[DFT-r2SCAN] Ga₅P₃Te₂S (Pmm2): rms vibrational amplitude of Te in the a direction at 298 K = 0.095 Å, u_rms(Te) along b at 298 K = 0.091 Å, rms displacement of Te along c at 298 K = 0.102 Å, rms vibrational amplitude of S in the a direction at 298 K = 0.147 Å, u_rms(S) along b at 298 K = 0.093 Å, rms displacement of S along c at 298 K = 0.093 Å
[DFT-r2SCAN] Ag₂GaBS₄ (I4̄): rms displacement of Ag along c at 298 K = 0.158 Å, rms displacement of Ag perpendicular to c at 298 K = 0.150 Å, rms displacement of Ga along c at 298 K = 0.096 Å, rms displacement of Ga perpendicular to c at 298 K = 0.096 Å, rms displacement of B along c at 298 K = 0.094 Å, rms displacement of B perpendicular to c at 298 K = 0.092 Å
[r²SCAN+rVV10] Mn₂Ga₂Se₅ (P3̄m1): rms displacement of Mn along c at 298 K = 0.128 Å, rms displacement of Ga along c at 298 K = 0.109 Å, rms displacement of Se along c at 298 K = 0.104 Å
[DFT-r2SCAN] MgIrO₄ (Pnc2): rms vibrational amplitude of Mg in the a direction at 298 K = 0.067 Å, u_rms(Mg) along b at 298 K = 0.077 Å, rms displacement of Mg along c at 298 K = 0.073 Å, rms vibrational amplitude of Ir in the a direction at 298 K = 0.049 Å, u_rms(Ir) along b at 298 K = 0.050 Å, rms displacement of Ir along c at 298 K = 0.047 Å
[DFT-r2SCAN] RbSc(SeO₃)₂ (P6₃mc): rms displacement of Rb along c at 298 K = 0.135 Å, rms displacement of Rb perpendicular to c at 298 K = 0.126 Å, rms displacement of Sc along c at 298 K = 0.125 Å, rms displacement of Sc perpendicular to c at 298 K = 0.077 Å, rms displacement of Se along c at 298 K = 0.103 Å, rms displacement of Se perpendicular to c at 298 K = 0.087 Å
[DFT-r2SCAN] GeSiON2 (P21): rms vibrational amplitude of O in the a direction at 298 K = 0.074 Å, u_rms(O) along b at 298 K = 0.099 Å, rms displacement of O along c at 298 K = 0.071 Å, rms vibrational amplitude of N in the a direction at 298 K = 0.079 Å, u_rms(N) along b at 298 K = 0.060 Å, rms displacement of N along c at 298 K = 0.079 Å
[DFT-r2SCAN] GaPSeS₃ (P1): rms vibrational amplitude of Se in the a direction at 298 K = 0.098 Å, u_rms(Se) along b at 298 K = 0.122 Å, rms displacement of Se along c at 298 K = 0.137 Å, rms vibrational amplitude of S in the a direction at 298 K = 0.112 Å, u_rms(S) along b at 298 K = 0.110 Å, rms displacement of S along c at 298 K = 0.111 Å
[DFT-r2SCAN] Y₃AuS₆ (P1̄): rms vibrational amplitude of S in the a direction at 298 K = 0.101 Å, u_rms(S) along b at 298 K = 0.089 Å, rms displacement of S along c at 298 K = 0.093 Å
[DFT-r2SCAN] Sn₃GeO₅ (P2₁): rms vibrational amplitude of Sn in the a direction at 298 K = 0.119 Å, u_rms(Sn) along b at 298 K = 0.100 Å, rms displacement of Sn along c at 298 K = 0.126 Å, rms vibrational amplitude of Ge in the a direction at 298 K = 0.082 Å, u_rms(Ge) along b at 298 K = 0.088 Å, rms displacement of Ge along c at 298 K = 0.077 Å
[r²SCAN+rVV10] Ca(H2SO4)2(HSO4)2 (P-1): rms vibrational amplitude of Ca in the a direction at 298 K = 0.135 Å, u_rms(Ca) along b at 298 K = 0.120 Å, rms displacement of Ca along c at 298 K = 0.137 Å, rms vibrational amplitude of H in the a direction at 298 K = 0.211 Å, u_rms(H) along b at 298 K = 0.179 Å, rms displacement of H along c at 298 K = 0.223 Å
[DFT-r2SCAN] Cd₂Si₂AsP₃ (C2): rms vibrational amplitude of As in the a direction at 298 K = 0.099 Å, u_rms(As) along b at 298 K = 0.085 Å, rms displacement of As along c at 298 K = 0.087 Å, rms vibrational amplitude of P in the a direction at 298 K = 0.087 Å, u_rms(P) along b at 298 K = 0.086 Å, rms displacement of P along c at 298 K = 0.085 Å
[DFT-r2SCAN] CaCuIrO5 (P1): rms vibrational amplitude of Ir in the a direction at 298 K = 0.064 Å, u_rms(Ir) along b at 298 K = 0.067 Å, rms displacement of Ir along c at 298 K = 0.060 Å, rms vibrational amplitude of O in the a direction at 298 K = 0.088 Å, u_rms(O) along b at 298 K = 0.093 Å, rms displacement of O along c at 298 K = 0.096 Å
[DFT-r2SCAN] Cu₂InAlSe₃S (P1): rms vibrational amplitude of Al in the a direction at 298 K = 0.099 Å, u_rms(Al) along b at 298 K = 0.099 Å, rms displacement of Al along c at 298 K = 0.097 Å, rms vibrational amplitude of Se in the a direction at 298 K = 0.099 Å, u_rms(Se) along b at 298 K = 0.097 Å, rms displacement of Se along c at 298 K = 0.101 Å
[r²SCAN+rVV10] CuMnInSe₃ (Cm): rms vibrational amplitude of In in the a direction at 298 K = 0.119 Å, u_rms(In) along b at 298 K = 0.118 Å, rms displacement of In along c at 298 K = 0.122 Å, rms vibrational amplitude of Se in the a direction at 298 K = 0.114 Å, u_rms(Se) along b at 298 K = 0.118 Å, rms displacement of Se along c at 298 K = 0.114 Å
[r²SCAN+rVV10] Mg₃Te₂Se (Cc): rms vibrational amplitude of Mg in the a direction at 298 K = 0.134 Å, u_rms(Mg) along b at 298 K = 0.133 Å, rms displacement of Mg along c at 298 K = 0.135 Å, rms vibrational amplitude of Te in the a direction at 298 K = 0.125 Å, u_rms(Te) along b at 298 K = 0.124 Å, rms displacement of Te along c at 298 K = 0.127 Å
[r²SCAN+rVV10] HgCd₂S₃ (Cmc2₁): rms vibrational amplitude of S in the a direction at 298 K = 0.128 Å, u_rms(S) along b at 298 K = 0.129 Å, rms displacement of S along c at 298 K = 0.131 Å